Computed values

ordered W0.5Mo0.5Br3 (P-31m); r²SCAN+U+rVV10; magnetic moment: 0.00 μB/atom
LiSr2Cd (Fm-3m); r2SCAN; magnetic moment: 0.00 μB/atom
WSrBa2O6 (P21); r2SCAN; magnetic moment: 0.00 μB/atom
SnMnNa2P (P4/nmm); r2SCAN; magnetic moment: 0.00 μB/atom
CuSmS2 (P21/c); r²SCAN+rVV10 (remark: 4f moments left out); magnetic moment: 0.00 μB/atom
Fe3Mn2F15 (C2); r²SCAN+U; magnetic moment: 0.00 μB/atom
Pb4Pd3Na2 (R-3m); r2SCAN; magnetic moment: 0.00 μB/atom
Ca4OI6 (P63mc); r²SCAN+rVV10; magnetic moment: 0.00 μB/atom
Cu3La4Sb8 (I-42m); r²SCAN+rVV10; magnetic moment: 0.00 μB/atom
NiCdTeO6 (P-31c); r²SCAN+U; magnetic moment: 0.00 μB/atom
FeMn3Sb4 (P-3m1); PBE; magnetic moment: 1.19 μB/atom
YMn2O4 (I41/a); r2SCAN; magnetic moment: 0.00 μB/atom
RaBa2Sb2 (Pnma); r²SCAN+rVV10; magnetic moment: 0.00 μB/atom
FeB-type NiY (Pnma); PBE; magnetic moment: 0.00 μB/atom
K3NbO8 (I-42m); r²SCAN+rVV10; magnetic moment: 0.00 μB/atom
MnSbS2Cl (Pnma); r²SCAN+rVV10; magnetic moment: 0.00 μB/atom
CuAgBr2 (P-4m2); r²SCAN+rVV10; magnetic moment: 0.00 μB/atom
TaLa2SrAs5 (P21/m); r2SCAN; magnetic moment: 0.00 μB/atom
Zn2Li7F11 (P1); r2SCAN; magnetic moment: 0.00 μB/atom
Ti4Nb9 (I4/m); r2SCAN (remark: the magnetic order is undecided); magnetic moment: 0.12 μB/atom
AuNiMn2As2 (P-4m2); r2SCAN; magnetic moment: 1.50 μB/atom
Zn2V3LiB4 (Pmmm); r2SCAN; magnetic moment: 0.00 μB/atom
RhMoSi (Pnma); r2SCAN; magnetic moment: 0.00 μB/atom
Au4MgRb2Te4 (C222); r²SCAN+rVV10; magnetic moment: 0.00 μB/atom